Simulation summary

Q: What does r²SCAN give for Ag2C2O5 in P1?
A: The cv at 298 K is 0.462 J g⁻¹ K⁻¹.

Task: estimate the r²SCAN result for YAgSe2 in P212121 (remark: signs depend on the cell's orientation).
Answer: d14 (SHG) -0.76 pm/V

Task: estimate the r²SCAN result for La(BF4)3 in P63/m.
Answer: wavenumber ν̃ of the most intense IR line 913 cm⁻¹, integrated IR intensity (strongest peak) 2685 km/mol, total IR intensity 7882 km/mol and wavenumber of the highest-lying longitudinal polar phonon 1312 cm⁻¹

Q: What does r2SCAN + SOC give for SrIn2N2 in P63/mmc (remark: The undoped crystal's own electrons and holes change the coefficient by 10 μV/K or more up to 10¹⁹ per cm³ at 900 K, and the second set's often at heavier doping and lower temperature too. Those values hang on the gap, and on giving electrons and holes the same relaxation time. r2SCAN usually makes a gap too narrow. HSE06 gives these bands a gap of 1.12 eV)?
A: The 600 K thermoelectric power (TEP) without doping is -271 μV K⁻¹ and the 900 K thermoelectric power (TEP) without doping is -208 μV K⁻¹.